DFT results

Calculations on Dy5Pd2Bi (No. 140) with r2SCAN meta-GGA yield a density of 9.90 g/cm³, an energy above competing phases of 1 meV/atom and a states at Fermi level of 0.72 per eV per atom.
With HSE06 hybrid DFT, we obtain for B4AsP3 (No. 121) a computed band gap of 1.9 eV.
Calculations on Sm2NiBi4 (P-4m2) with r2SCAN meta-GGA yield a volume of 28 Å³/atom.
Calculations on La2SbO2(100) (No. 139) with r²SCAN+rVV10 yield a work function of 2.4 eV.
Calculations on Th2COF2(001) (No. 115) with HSE06, with the vacuum from r²SCAN+rVV10 yield an ionisation energy by HSE06 of 4.09 eV and an electron affinity by HSE06 of 1.67 eV.
With our DFT code (PBE-D3), we obtain for MOF-74(Zn) with 2 out of 6 Zn atoms replaced by Mg and F on the aromatic rings a binding of PH3 of 74.8 kJ/mol, a density of 1.26 g/cm³ and a largest sphere that passes of 9.9 Å.
With VASP (PBE-TS), we obtain for CFI (SiO2) at 4 bar and 370 K (SF6 diluted to 10% in N2) a selectivity of 276.
Calculations on CrOBr (No. 59) (compare: mixture) with PBEsol against the same mixture yield an energy in PBEsol above the mixture of its competing phases of 77 meV per atom.
With r2SCAN meta-GGA, we obtain for Cs6Al4O9 (No. 166) a volume of 19 Å³/atom.
With Quantum ESPRESSO (PBE, charged gate), we obtain for Br|Si4|Cl with 20×10¹² holes per cm² a Stark shift of the gap of -26 meV, a gate voltage of -2.01 V and a capacitance-equivalent thickness of 1.39 nm.
With our DFT code (PBEsol), we obtain for InP: the InP(110) surface with 2 O and 2 H added, and 3 In removed, structure 99c928 an energy from the start of -2.70 eV.
With rev-vdW-DF2, we obtain for tetragonal CaTiO3 a formation energy of -3.3 eV/atom. When CaTiO3 (perovskite, Pnma) is measured, the formation enthalpy is -1658.5 kJ/mol (298 K).